Computed values

Calculations on P42/mnm IrO2(101) on P-4m2 AlInAs2(100) [zincblende (110)] with r²SCAN+rVV10 yield a shortest nearest-neighbour distance across the interface of 1.77 Å and a potential step due to the interface dipole of 0.43 eV.
Calculations on R-3m PtCoO2(0001) on Pnma Ba3GeO(010) with r²SCAN+rVV10 yield a shortest nearest-neighbour distance across the interface of 2.08 Å and a potential step due to the interface dipole of 2.98 eV.
Calculations on the YPd₃(110)/ZrGeTe₄(010) interface with r²SCAN+rVV10 yield a shortest nearest-neighbour distance across the interface of 2.59 Å and a potential step due to the interface dipole of 0.08 eV.
Calculations on the Zr(0001)/BiInO₃(100) interface with r²SCAN+rVV10 yield a shortest nearest-neighbour distance across the interface of 1.98 Å and a potential step due to the interface dipole of -0.07 eV.
Calculations on P43212 ZnP2(001) on P3221 SiO2(01-11) with r²SCAN+rVV10 yield a shortest nearest-neighbour distance across the interface of 1.66 Å.
With r²SCAN+rVV10, we obtain for the Co₂B(101)/Ca₃SnO(110) interface a shortest nearest-neighbour distance across the interface of 2.51 Å and a potential step due to the interface dipole of 2.20 eV.
With r²SCAN+rVV10, we obtain for the Nb₅Se₄(100)/SiC₂N₄(100) interface a shortest nearest-neighbour distance across the interface of 2.06 Å and a potential step due to the interface dipole of -1.93 eV.
With r²SCAN+rVV10, we obtain for P4/mbm Nb3Si2(111) on P-3m1 Sm2O2S(01-11) a shortest nearest-neighbour distance across the interface of 2.13 Å and a potential step due to the interface dipole of 1.49 eV.
With r²SCAN+rVV10, we obtain for the LaGa₂(101̄2)/tetragonal BaTiO₃(100) interface a shortest nearest-neighbour distance across the interface of 2.34 Å and a potential step due to the interface dipole of -1.65 eV.
With r²SCAN+rVV10, we obtain for Pm-3m LuPd(111) on P4/nmm PbClF(001) a shortest nearest-neighbour distance across the interface of 2.59 Å and a potential step due to the interface dipole of -0.63 eV.
Calculations on the TiSi₂(010) (Cmcm)/tetragonal PbTiO₃(100) interface with r²SCAN+rVV10 yield a shortest nearest-neighbour distance across the interface of 1.98 Å and a potential step due to the interface dipole of -0.14 eV.
With r²SCAN+rVV10, we obtain for the Sb₂Te(0001)/TlI(001) interface a shortest nearest-neighbour distance across the interface of 3.49 Å and a potential step due to the interface dipole of 0.05 eV.